Computed values

YAu5 in Cm, #8 by r²SCAN -> ⟨q_Bader⟩(Y) 1.90 e, ⟨q_Bader⟩(Au) -0.38 e
CaAgAu2Ga in I-4m2, #119 by r²SCAN -> Re(ε) at 633 nm -17, dielectric loss factor ε″ at 633 nm wavelength 12